Simulation summary

Crystal & Symmetry & System & Theory & Remark & Theoretical bandgap energy [eV] \\
\hline
PoTeSe4 & P2/m & +5.4% shear strain between [100] and [010] & B3PW91 & doubtful: the k-points may have missed a band edge, or a crossing of bands & 0.95 \\